Simulation summary

α-cristobalite SiO₂(101) surface with 4.9 single silanol groups/nm², reaction Zr-O-H* + InMe3 → Zr-O-InMe2* + CH4 (next cycle's ligand exchange; following O-H* + ZrCl4 → O-ZrCl3* + HCl and then O-ZrCl3* + H2O → O-ZrCl2(OH)* + HCl and then O-ZrCl2(OH)* + H2O → O-ZrCl(OH)2* + HCl and then O-ZrCl(OH)2* + H2O → O-Zr(OH)3* + HCl; the grafted Zr is bonded to one O and one OH of the surface), cell area 1.63 nm² by transition-state theory on r²SCAN+rVV10 (remark: this method missed its lab check on barriers) → common logarithm of the rate coefficient in s⁻¹ for reaction from the adsorbed state at T = 400 °C 7.9
Si0.5Ge0.5(100)-(2×1), with one H on each dimer atom, etch step (*GeH)(*Si)2Si(OH) + H2O(g) → (*Si)2Si(OH)2 + *GeH2 (H2O breaking the Si-Ge dimer bond), at the Si that starts bonded to O at 1.66, Si at 2.35, Si at 2.36 and Ge at 2.47 Å, whose 2.47 Å bond breaks, 1.22 nm² cell by transition-state theory on rev-vdW-DF2//r²SCAN+rVV10 (remark: r2SCAN+rVV10 missed its lab check on barriers; one random arrangement of the alloy) → common logarithm of the rate coefficient in s⁻¹ for crossing the barrier from the adsorbed state at 25 °C -7.1, common logarithm of the rate coefficient in s⁻¹ for crossing the barrier from the adsorbed state at 250 °C 0.8, common logarithm of the rate coefficient in s⁻¹ for crossing the barrier from the adsorbed state at 600 °C 5.0
H-terminated Si(100)-(2×1) with one H per dimer atom, reaction Si-H* + BCl3 → Si-Cl* + BHCl2 (ligand's swap with surface hydrogen), cell area 1.18 nm² by transition-state theory on HSE06-D3(BJ)//r²SCAN+rVV10 (remark: not checked against measurements) → common logarithm of the rate coefficient in s⁻¹ for reaction from the adsorbed state at T = 300 °C 6.4, common logarithm of the rate coefficient in s⁻¹ for reaction from the adsorbed state at T = 400 °C 7.2
Ge(111) terminated by one H atom per outermost Ge atom, reaction Ge-H* + TiCl4 → Ge-TiCl3* + HCl (ligand exchange on a hydrogen-ended surface), 1.25 nm² supercell by transition-state theory on HSE06-D3(BJ)//r²SCAN+rVV10 (remark: not checked against measurements) → log10 of the rate coefficient in s⁻¹ for crossing the barrier out of the adsorbed state at 300 °C -0.8, log10 of the rate coefficient in s⁻¹ for crossing the barrier out of the adsorbed state at 400 °C 1.2